Calculated properties

DFT (PBEsol) gives tetragonal TiWRuCu (P4mm, no. 99) an elastic constant C13 of 180.6 GPa, an elastic constant C33 of 285.7 GPa, an elastic constant C44 of 128.1 GPa, a direction-averaged Drude plasma frequency of 3.652 eV, an intraband plasma frequency ω_p (E ∥ ab) of 4.115 eV and a ħω_p,c of 2.476 eV.